r²SCAN+rVV10 gives the reaction [C4H12NSi]* + Ru(C6H6)(chd) → [C4H12NSi]Ru(C6H6)* + chd (Ru(C6H6)(chd) = (benzene)(1,3-cyclohexadiene)ruthenium) at a full inhibitor layer of bis(dimethylamino)dimethylsilane (bound by SiMe2(NMe2)2 + H* → SiC4H12N* + C2H7N; 0.7 per nm²) on amorphous SiO$_2$ with a methylated surface, used as a model of SiOCH, having 2.8 Si-CH$_3$ and 1.4 OH per square nanometer (1.45 nm² supercell) (remark: not checked against measurements; from a constrained structure, not a true saddle; one patch of a glass that a learned potential made; the products lie above the transition state; the slab may have a lower form) a transition-state energy relative to the separated reactants of 1.72 eV.

ωB97M-V//r²SCAN+rVV10 gives the reaction O-[C3H9Si]* + Mo(MeCp)(CO)2(NO) → O-Mo(CO)2(NO)* + [C3H9Si]MeCp (Mo(MeCp)(CO)2(NO) = dicarbonyl(methylcyclopentadienyl)(nitrosyl)molybdenum) at a full inhibitor layer of (dimethylamino)trimethylsilane (bound by SiMe3(NMe2) + H* → SiC3H9* + C2H7N; 2.7 per nm²), less one molecule per cell, on a-Al$_2$O$_3$ with a surface OH coverage of 7.2 per nm² (1.11 nm² supercell) (remark: not checked against measurements; one patch of a glass that a learned potential made; the slab has a lower form) a transition-state energy relative to the separated reactants of 2.47 eV, a ΔE‡ (from the adsorbed state) of 3.54 eV, an adsorbed-product state energy with respect to the isolated reactants of 1.50 eV and a reaction energy including product desorption, relative to the separated reactants of 2.18 eV.

optB88-vdW//r²SCAN+rVV10 gives the reaction ZrCl4 → ZrCl3* + Cl* at a full inhibitor layer of (dimethylamino)trimethylsilane (bound by SiMe3(NMe2) → SiC5H14N* + ½ H2; 2.0 per nm²), less one molecule per cell, on bare W(110) (1.48 nm² cell) (remark: not checked against measurements) a transition-state energy relative to the separated reactants of -3.25 eV, a ΔE‡ (from the adsorbed state) of 0.36 eV and an adsorbed-product state energy with respect to the isolated reactants of -3.25 eV.

optB88-vdW//r²SCAN+rVV10 predicts that the reaction [C5H7O2]* + MoCp2H2 → H* + [C5H7O2]MoH(C5H5)2 (MoCp2H2 = bis(cyclopentadienyl)dihydridomolybdenum) at a full inhibitor layer of acetylacetone (enol) (bound by Hacac + NH2* → C5H7O2* + NH3; 3.4 per nm²), less one molecule per cell, on amorphous Si3N4 with 4.3 NH2 and 4.3 NH per nm² (1.16 nm² cell) (remark: not checked against measurements; a higher saddle may lie on the way; a spectator ligand has slipped on or left its metal; an unconfirmed saddle; its edge-sharing tetrahedra may be unusually reactive; one patch of a glass that a learned potential made; the slab has a lower form) has a transition-state energy relative to the separated reactants of 3.60 eV and a ΔE‡ (from the adsorbed state) of 4.53 eV.

HSE06-D3(BJ)//r²SCAN+rVV10 predicts that the reaction [C2F3O2]* + HfCl4 → Cl* + [C2F3O2]HfCl3* at a full inhibitor layer of CF3COOH (bound by CF3COOH + OH* → C2O2F3* + H2O; 4.2 per nm²), less one molecule per cell, on amorphous HfO2 with 6.7 OH per nm² (1.19 nm² cell) (remark: not checked against measurements; an unconfirmed saddle; one patch of a glass that a learned potential made) has a transition-state energy relative to the separated reactants of -0.16 eV and a ΔE‡ (from the adsorbed state) of 0.63 eV.

optB88-vdW//r²SCAN+rVV10 predicts that the reaction Ru(EtCp)2 → C14H17Ru* + H* (by C-H scission; Ru(EtCp)2 = bis(ethylcyclopentadienyl)ruthenium) at a full inhibitor layer of benzotriazole (bound by benzotriazole → C6H5N3*; 1.9 per nm²), less one molecule per cell, on clean (0001) facet of Ru (1.57 nm² supercell) (remark: not checked against measurements) has a transition-state energy relative to the separated reactants of -1.06 eV, a ΔE‡ (from the adsorbed state) of 0.16 eV, an increase in TS energy caused by the inhibitor, relative to the uninhibited surface, each at its best site of 0.61 eV and an adsorbed-product state energy with respect to the isolated reactants of -1.76 eV.

rev-vdW-DF2//r²SCAN+rVV10 gives the reaction [C5H9O2]* + HfCp(NMe2)3 → NMe2* + [C5H9O2]Hf(C5H5)(NMe2)2* (HfCp(NMe2)3 = (cyclopentadienyl)tris(dimethylamido)hafnium) at a full inhibitor layer of pivalic acid (bound by tBuCOOH → C5H9O2* + ½ H2; 3.4 per nm²) on clean (111) facet of Cu (1.48 nm² supercell) (remark: not checked against measurements; a higher saddle may lie on the way; a surface atom is drawn up, over an unknown barrier; an unconfirmed saddle) a transition-state energy relative to the separated reactants of 2.01 eV and a ΔE‡ (from the adsorbed state) of 2.58 eV.